An N atom (bonded to 2 C, and to Hf of the surface) of intact adsorbed pyridine on fluorinated (1̄11) face of monoclinic-phase HfO₂ carrying 18.3 fluorine atoms per square nanometer (coverage 0.76 per nm²) was studied in PBEsol ΔSCF on r²SCAN+rVV10 geometries (remark: not checked against measurements; the surface is metastable, as it has a lower form; a bond of the surface opens), where its core-level N 1s binding-energy shift (relative to N bonded to 2 C in gaseous pyridine) equals 1.40 eV.
Within harmonic transition-state theory on r²SCAN+rVV10//rev-vdW-DF2, the step in which adsorbed MoO(OH)Cl₂ and adsorbed H react to give adsorbed MoOCl₂ and adsorbed H₂O on Mo(321) (remark: the same calculation in rev-vdW-DF2 missed its lab check on barriers; only an estimate, as no saddle converged; further bonds break past the saddle) is found to have a log10 of the forward rate constant in s⁻¹ (200 °C, per site at unit coverages) of -6.1, a log10 of the forward rate constant in s⁻¹ (300 °C, per site at unit coverages) of -2.5, a log10 of the forward rate constant in s⁻¹ (400 °C, per site at unit coverages) of 0.0 and a log10 of the backward rate constant in s⁻¹ (300 °C, per site at unit coverages) of 10.2.
Within DFT (r2SCAN), an O atom (bonded to 3 Ga; 3.87 Å from the defect) at interstitial H (charge -1; as H on metal; nearest metals Ga at 1.5 Å, Ga at 2.1 Å, In at 2.8 Å, Ga at 2.8 Å and In at 2.9 Å) in In-Ga-O in the amorphous phase (In:Ga at. ratio 1:2) (remark: such values missed their lab check; a learned potential made the glass; usually not the lowest form at this charge) is found to have a quadrupole coupling C_Q of ¹⁷O of 5.63 MHz and a field-gradient asymmetry η of 0.66.
Within r²SCAN-D4//ωB97X-D3(BJ), gas-phase PH₂(SiH₃) fragmenting into PH(SiH₃) and atomic hydrogen (remark: not checked against measurements) is found to have a bond dissociation energy at 0 K of 3.33 eV.
Within DD-PBE0 on HSE06 geometries, P substituting for Al in AlN (charge -1, spin 1/2, about Cs symmetry, nucleus: N with 4 Al at 1.88 to 1.91 Å, 3.29 Å from the atom with the most spin, mean of 2 alike) (remark: this charge is never the stable one) is found to have an isotropic ¹⁴N hyperfine coupling a of 4.06 MHz, an axial ¹⁴N hyperfine coupling b (A∥ = a + 2b) of 0.67 MHz, a quadrupole coupling eQVzz/h of ¹⁴N of -0.15 MHz and a net spin on the atom (in its Voronoi cell) of 0.017 electrons.
An O atom (bonded to 1 In and 2 Ga; 3.05 Å from the defect) at an O vacancy holding one H (charge -1; as H on metal; the missing O was bonded to 1 In and 2 Ga; nearest metals Ga at 1.7 Å, Ga at 1.8 Å, In at 2.5 Å, Ga at 3.4 Å and Zn at 3.4 Å) in amorphous InGaZnO4 (cooled at 270 K/ps) was studied in DFT (r2SCAN) (remark: such values missed their lab check; a learned potential made the glass; metals trap two of the electrons, and in HSE06 such forms are almost never as stable as charge +1; includes a lasting rearrangement of the glass), where its quadrupole coupling C_Q of ¹⁷O equals 5.14 MHz and its field-gradient asymmetry η equals 0.40.
Within HSE06 on r²SCAN+rVV10 geometries, Gd,Nb:HfO₂, orthorhombic Pbcn, 3.12% Gd + 3.12% Nb on cation sites (stress-free, one quasi-random Hf30GdNbO64 cell) (remark: not checked against measurements; 4f levels left out) is found to have a highest filled level relative to the polar Pca21 phase's (aligned at the anions) of -0.37 eV and a lowest empty level relative to the polar Pca21 phase's (aligned at the anions) of 0.21 eV.
Within ωB97X-D3(BJ), gaseous RuHCl (name: chlorohydridoruthenium) (remark: a ground state's spin is unsure) is found to have a Hirshfeld charge on the Ru atom of 0.47 e, a Hirshfeld charge on the H atom of -0.17 e, a Hirshfeld charge on the Cl atom of -0.30 e, a Hirshfeld spin population on the Ru atom of 3.65, a Hirshfeld spin population on the H atom of 0.10 and a Hirshfeld spin population on the Cl atom of 0.26.
A C atom (bonded to H, O and C, and to Ti of the surface) of intact adsorbed butanal on bare TiN (100) substrate (coverage 0.86 per nm²) was studied in RPBE ΔSCF on r²SCAN+rVV10 geometries (remark: not checked against measurements), where its core-level C 1s binding-energy shift (relative to C bonded to H, O and C in gaseous butanal, after adding the adsorbate-free surface's work function) equals -6.33 eV.
Within rev-vdW-DF2, the elementary step AlH(N(CH₃)₃)* → AlH* + N(CH₃)₃* over the Al/Ir-terminated IrAl(110) slab (remark: this method missed its lab check; a bond is so stretched that an adsorbate may be little more than its pieces; the saddle has no imaginary mode on a rigid slab) is found to have an activation barrier from the adsorbed reactant of 0.84 eV.
Within r²SCAN+rVV10, the reaction Zr* + 4 F* + 2 HI(g) → Zr vacancy + ZrF2I2(g) + 2 HF(g) at a top Zr atom (originally bonded to 6 F) on (100) face of β-ZrF₄ (1.54 nm² cell) (remark: this method missed its lab check on which materials etch) is found to have an overall reaction energy per atom removed of 4.05 eV.
gaseous CrO2Br (name: bromodioxochromium) was studied in B2GP-PLYP-D3(BJ)//ωB97X-D3(BJ) (remark: not checked against measurements; the double hybrid and the other functionals disagree; spin-contaminated; an electronic state is unsure), where its vertical ionization energy equals 13.56 eV.
Within DFT (r2SCAN), O_i near the a-HfO₂/a-In₃GaZn₂O₈ interface (5.8 Å into the amorphous In3GaZn2O8 from interface 2, bonded to 1 O at charge +2, bonded to 1 Ga + 2 In + 1 Zn at charge -2) (remark: one site in one model; the defect moves or rebonds away from this site; not converged with the cell's size; the same calculation in HSE06 missed its lab check) is found to have an effective correlation energy U (charge 0) of 0.99 eV and an effective correlation energy U (charge -1) of -0.30 eV.
The ligand transfer O* + SO2Cl2 → O-SO2Cl* + Cl*, which hands Cl to a top Al atom (originally bonded to 3 O) on clean a-Al₂O₃ (1.11 nm² cell) was studied in HSE06-D3(BJ)//r²SCAN+rVV10 (remark: not checked against measurements; one patch of a glass that a learned potential made), where its adsorption energy before reaction (negative if bound) equals -1.05 eV, its reaction energy (from the separated reactants to the product) equals -2.93 eV and its reaction energy (from the separated reactants to the product, at the best site found) equals -3.00 eV.
perovskite RbTaO3 (stress-free, space group Amm2, pseudocubic axes a ≤ b ≤ c) was studied in DFT (PBEsol) (remark: not checked against measurements; its symmetry isn't settled; one mode may be slightly unstable), where its mean bond angle at the anions that join octahedra equals 176.1 degrees.
Within DD-RSH-CAM, Pd substituting for Mg in MgO is found to have a zero phonon line (electron capture at charge +1) of 5.48 eV, a relaxation energy (electron capture at charge +1) of 1.77 eV, a mean phonon energy (electron capture at charge +1) of 80 meV, a lower bound on the Huang Rhys factor (electron capture at charge +1) of 22.3, a classical barrier to nonradiative capture (electron capture at charge +1) of 1.94 eV and an emission peak if radiative (electron capture at charge +1) of 3.71 eV.
Within harmonic transition-state theory on RPBE//rev-vdW-DF2, the surface reaction H₂O_ads → OH_ads + H_ads on Ru(101̄5) with 8.9 × 10¹⁴ cm⁻² of preadsorbed O (1.35 nm² cell) (remark: the layer rearranges into a higher form than its reference, and a lower one may exist; the search may have missed a lower arrangement of the layer) is found to have a log10 of the forward rate constant in s⁻¹ (200 °C) of -1.6, a log10 of the forward rate constant in s⁻¹ (300 °C) of 1.1, a log10 of the forward rate constant in s⁻¹ (400 °C) of 2.9, a log10 of the backward rate constant in s⁻¹ (300 °C, per site at unit coverages) of 5.3 and a log10 of the reaction probability per collision from the gas (300 °C, if the layer doesn't block it) of -12.1.
Cu(111) with adsorbed CH₃C(CH₃)OH was studied in r²SCAN+rVV10//rev-vdW-DF2 (remark: the same calculation in rev-vdW-DF2 missed its lab check), where its formation energy (against CH4(g), H2O(g) and H2(g)) equals 2.83 eV.
Within harmonic transition-state theory on RPBE//rev-vdW-DF2, the reaction Al(CH3)3* + RhCl(PF3)2* → Al(CH3)3Cl* + Rh(PF3)2* on Al/Rh-terminated RhAl(110) (remark: only an estimate, as no saddle converged) is found to have a log10 of the forward rate constant in s⁻¹ (200 °C, per site at unit coverages) of 6.4, a log10 of the forward rate constant in s⁻¹ (300 °C, per site at unit coverages) of 7.2 and a log10 of the forward rate constant in s⁻¹ (400 °C, per site at unit coverages) of 7.8.
Within transition-state theory on ωB97M-V//r²SCAN+rVV10, tetrakis(dimethylamido)hafnium adsorbed on a full inhibitor layer of bis(dimethylamino)dimethylsilane (bound by SiMe2(NMe2)2 + H* → SiC4H12N* + C2H7N; 2.1 per nm²), less one molecule per cell, on amorphous SiO2 with 4.1 OH per nm² (1.45 nm² cell) (remark: not checked against measurements; one patch of a glass that a learned potential made; the reference layer relaxed to a lower form; the slab has a lower form; with estimated vibrations) is found to have a Arrhenius activation energy of molecular desorption (250 °C) of 0.77 eV, a log10 of the rate constant of molecular desorption in s⁻¹ (150 °C) of 9.9, a log10 of the rate constant of molecular desorption in s⁻¹ (250 °C) of 11.7 and a log10 of the rate constant of molecular desorption in s⁻¹ (350 °C) of 12.9.
Within RPBE, paired Al and La vacancies in cubic Al₂La (#227) (remark: not checked against measurements) is found to have a binding energy (positive if they attract) (Al vacancy and La vacancy) of 0.24 eV.
OH⁻-induced Si–Si cleavage of Si(SiH₃)₂(OH)-SiH₃ in water (cluster model for Si) (3 further explicit waters, etchant at 1 mol/L, associative path) was studied in DLPNO-CCSD(T)/CBS//B3LYP-D4 plus ωB97M-V/SMD solvation (remark: this method missed its lab check; the change with temperature is unreliable), where its log10 of the Eyring rate per bond in s⁻¹ (80 °C, 1 mol/L of etchant) equals 3.5.
ReO3-type TiF₃ was studied in rev-vdW-DF2 (remark: open d shells are described poorly without a U; only collinear orders in a small cell were searched), where its net magnetic moment per formula unit equals 1 μB and its largest atomic moment equals 0.92 μB.
the reaction NbF₅(g) + Si₂Cl₆(g) → Nb(SiCl₃)F₄(g) + SiCl₃F(g) was studied in ωB97X-D3(BJ), where its Nb-Si distance (new bond in the first product) equals 2.59 Å, its Nb-Si Mayer bond order (new bond in the first product) equals 0.92, its Hirshfeld charge on the Nb in the first product equals 0.95 e, its Si-F distance (new bond in the second product) equals 1.58 Å, its Si-F Mayer bond order (new bond in the second product) equals 1.18 and its Hirshfeld charge on the Si in the second product equals 0.42 e.